formula; space group; case; method; remark; result
cubic Ir; Fm-3m, no. 225; B step (close-packed, with a triangular microfacet) on the (111) surface, stepped (221) face without reconstruction, monolayer steps, 7.8 Å terrace width, 11-coordinate Ir atom counting bonds up to 3.25 Å; GGA-PBEsol; -; "outward displacement from the bulk position normal to the vicinal surface 0.08 Å; average bond length change relative to bulk 0.1 %; occupied d-band center relative to the Fermi level -3.55 eV"
cubic TiN (titanium nitride); Fm-3m, no. 225; step along [011] on the (100) surface, single-height unreconstructed steps separated by 13.4 Å terraces on (9 -1 1), edge termination ranked second in stability by PBEsol at the centre of the chemical potential window, lowest coordination number 3 on Ti, 0.5 N atoms missing per period with respect to bulk and terraces, averaged over Ti sites having 5 neighbours out to 2.53 Å; GGA-PBEsol; -; "outward displacement from the bulk position normal to the vicinal surface -0.10 Å; average bond length change relative to bulk -1.1 %; occupied d-band center relative to the Fermi level -3.46 eV"
RuAl; Pm-3m; step along [011] on the Al-ended (100) surface, unreconstructed, one layer high, from the vicinal (3 -1 1) surface with terraces 6.3 Å wide, third lowest-energy edge termination in PBEsol at midway chemical potentials, whose least coordinated atom is Al with 7 neighbours, with 1 fewer Al atom per period than the crystal and its terraces would have, for the Ru atom with 13 neighbours within 3.09 Å; GGA-PBEsol; -; "outward displacement from the bulk position normal to the vicinal surface 0.03 Å; average bond length change relative to bulk -0.2 %; occupied d-band center relative to the Fermi level -2.27 eV"
MoSi2 (molybdenum silicide); -; step along [1-10] on the (110) surface, C11b structure, unreconstructed, one layer high, from the vicinal (2 2 -1) surface with terraces 15.6 Å wide, lowest-energy edge termination in PBEsol at midway chemical potentials, whose least coordinated atom is Si with 5 neighbours, with 1 more Si atom per period than the crystal and its terraces would have, for the Si atom with 7 neighbours within 3.13 Å; GGA-PBEsol; -; "outward displacement from the bulk position normal to the vicinal surface -0.05 Å; average bond length change relative to bulk -1.5 %"
cubic Mo; Im-3m, no. 229; step along [01-1] (that of faces tilted towards (111)) on the (211) surface, stepped (533) face without reconstruction, monolayer steps, 14.4 Å terrace width, 10-coordinate Mo atom counting bonds up to 3.25 Å; GGA-PBEsol; -; "outward displacement from the bulk position normal to the vicinal surface -0.06 Å; average bond length change relative to bulk -1.6 %; occupied d-band center relative to the Fermi level -2.53 eV"
cubic Cu; Fm-3m, no. 225; step along [1-10] on the (110) surface, average over 7-fold coordinated Cu atoms (neighbors within 3.03 Å) on the stepped (7 7 -1) surface with 12.5 Å wide terraces and unreconstructed single-layer steps; GGA-PBEsol; -; "outward displacement from the bulk position normal to the vicinal surface -0.11 Å; average bond length change relative to bulk -1.8 %; occupied d-band center relative to the Fermi level -2.40 eV"
hexagonal Ru; P63/mmc, no. 194; step along [0001] on the (10-10) surface, average over 9-fold coordinated Ru atoms (cutoff 3.15 Å) on the unreconstructed (4-1-30) vicinal surface, monolayer-high steps, 9.4 Å wide terraces with closely spaced top two planes, edge termination second lowest in PBEsol energy, with 5-fold coordinated Ru as its least coordinated atom; GGA-PBEsol; -; "outward displacement from the bulk position normal to the vicinal surface 0.00 Å; average bond length change relative to bulk -0.8 %; occupied d-band center relative to the Fermi level -2.94 eV"
NiSi2; -; A step (close-packed, with a square microfacet) on the (111) surface, fluorite structure, unreconstructed, terrace ending in a whole Si-Ni-Si layer, one layer high, from the vicinal (335) surface with terraces 12.1 Å wide, second lowest-energy edge termination in PBEsol at midway chemical potentials, whose least coordinated atom is Si with 5 neighbours, with 1 more Si atom per period than the crystal and its terraces would have, mean over the Ni atoms with 7 neighbours within 2.80 Å; GGA-PBEsol; -; "outward displacement from the bulk position normal to the vicinal surface -0.04 Å; average bond length change relative to bulk -0.7 %; occupied d-band center relative to the Fermi level -3.27 eV"
cubic NiAl intermetallic; Pm-3m, no. 221; step along [010] on the Al-ended (100) surface, unreconstructed single-layer step, vicinal (401) surface, terrace width 11.4 Å, most stable edge termination in PBEsol at mid-range chemical potentials, lowest-coordinated atom 8-fold Al, deficit of 0.5 Al atoms per period relative to bulk plus terraces, for the 10-fold coordinated Ni atom (cutoff 2.98 Å); GGA-PBEsol; -; "outward displacement from the bulk position normal to the vicinal surface -0.12 Å; average bond length change relative to bulk -2.6 %; occupied d-band center relative to the Fermi level -2.14 eV"
CoSi2 (cobalt silicide); -; open step along [11-2] on the (111) surface, fluorite structure, unreconstructed, terrace ending in a whole Si-Co-Si layer, one layer high, from the vicinal (375) surface with terraces 9.4 Å wide, third lowest-energy edge termination in PBEsol at midway chemical potentials, whose least coordinated atom is Co with 4 neighbours, with 1 fewer Si atom per period than the crystal and its terraces would have, mean over the Si atoms with 7 neighbours within 2.76 Å; GGA-PBEsol; -; "outward displacement from the bulk position normal to the vicinal surface -0.05 Å; average bond length change relative to bulk -1.1 %"
WSi2 (tungsten silicide); -; step along [1-10] on the (110) surface, C11b structure, unreconstructed, one layer high, from the vicinal (3 3 -2) surface with terraces 11.7 Å wide, third lowest-energy edge termination in PBEsol at midway chemical potentials, whose least coordinated atom is W with 5 neighbours, with 1 fewer Si atom per period than the crystal and its terraces would have, for the W atom with 9 neighbours within 3.13 Å; GGA-PBEsol; -; "outward displacement from the bulk position normal to the vicinal surface -0.03 Å; average bond length change relative to bulk -0.1 %; occupied d-band center relative to the Fermi level -2.68 eV"
Pb; Fm-3m; B step (close-packed, with a triangular microfacet) on the (111) surface, unreconstructed, one layer high, from the vicinal (332) surface with terraces 16.1 Å wide, for the Pb atom with 7 neighbours within 4.18 Å; GGA-PBEsol; -; "outward displacement from the bulk position normal to the vicinal surface -0.21 Å; average bond length change relative to bulk -3.1 %"
Ta; Im-3m; step along [1-11] on the (110) surface, unreconstructed, one layer high, from the vicinal (5 4 -1) surface with terraces 12.1 Å wide, mean over the Ta atoms with 10 neighbours within 3.41 Å; GGA-PBEsol; -; "outward displacement from the bulk position normal to the vicinal surface -0.09 Å; average bond length change relative to bulk -1.3 %; occupied d-band center relative to the Fermi level -1.58 eV"
CaF2; Fm-3m; (211) surface, fluorite-type structure, 15.5 Å slab, relaxed in the 1×1 cell, cut between atomic planes 1.11 Å apart, with Ca and F outermost on both sides, for the outermost F atom; r2SCAN meta-GGA; may depend on the slab's thickness; "out-of-plane displacement Δz from the bulk site (positive outward) 1.04 Å; displacement parallel to the surface from the ideal bulk site 2.78 Å; net Bader charge -0.85 e; shortest F-Ca interatomic distance 2.216 Å"